Computed values

## tetragonal RuIn2 (P4/mmm)
DFT-r2SCAN results
formation energy per atom: -0.17 eV/atom

## Au2PdAg (Fm-3m)
r²SCAN-L results
formation energy per atom: -0.09 eV/atom

## cubic Ti4CuTe8 (F-43m)
DFT-HSE06 results
formation energy per atom: -0.74 eV/atom

## orthorhombic Fe2IrZn (Cmmm), moments aligned in the same direction
DFT-r2SCAN results
remark: doubtful: it relaxed to a cell whose proportions differ from the given one's by over 8%
volume per atom: 13.2 Å^3/atom

## rhombohedral Ce2Rh3Al (R-3m)
DFT-r2SCAN results
remark: without LO-TO splitting
highest Γ-point phonon frequency: 374 cm^-1

## tetragonal BaLa5S8 (I-4)
DFT-PBEsol results
K0: 77 GPa

## Pd5AuIn3 (P63/mcm), at 2.5 GPa
r²SCAN+SOC results
density of states within about 0.4 eV of the Fermi energy: 0.341 states/eV per atom

## D022 VAl3
DFT-r2SCAN results
volume per atom: 14.4 Å^3/atom

## FeNi7B4 (Cmm2)
r²SCAN+rVV10 results
remark: doubtful: it includes the strain energy of another functional's geometry
formation energy per atom: -0.27 eV/atom

## tetragonal CaCoGe (P4/nmm), external pressure of 3 GPa
DFT-HSE06 results
volume per atom: 18.0 Å^3/atom

## triclinic NS2 (P-1), external pressure of 4.5 GPa
HSE06+D3 results
calculated smallest direct gap: 2.106 eV
arithmetic mean of the Voigt and Reuss shear moduli: 26.14 GPa
VRH Young's modulus: 66.98 GPa
isotropic Poisson ratio (VRH): 0.281

## tetragonal LaFe2CoC (P4/mmm)
SevenNet-l3i5 (machine-learned potential) results
arithmetic mean of the Voigt and Reuss shear moduli: 36.44 GPa
VRH Young's modulus: 102.9 GPa
c11: 351.4 GPa
c12: 139.1 GPa
c13: 132.4 GPa
c33: 266.4 GPa

## tetragonal MnFe2In3 (P4/mmm)
DFT-PBEsol results
remark: not the ground state
density of states within about 0.2 eV of the Fermi energy: 1.087 states/eV per atom
spin polarization P close to the Fermi level: -57.91 %
maximum site-projected spin moment: 3.068 Bohr magnetons
orbital magnetic moment μL of the most magnetic species: 0.019 Bohr magnetons
arithmetic mean of the Voigt and Reuss shear moduli: 41.35 GPa
VRH Young's modulus: 109.2 GPa

## CuZr (Pm-3m)
DFT-r2SCAN results
remark: without LO-TO splitting
highest Γ-point phonon frequency: 155 cm^-1

## hexagonal YRh3Si2 (P6/mmm)
DFT (LDA) results
volume per atom: 15.4 Å^3/atom

## tetragonal Ti3Co5 (P4/mmm)
DFT-PBEsol results
c13: 136.1 GPa
c33: 281.6 GPa
c44: 78.40 GPa
maximum site-projected spin moment: 1.177 Bohr magnetons
isotropic Poisson ratio (VRH): 0.333
polycrystalline longitudinal sound velocity: 6.123 km/s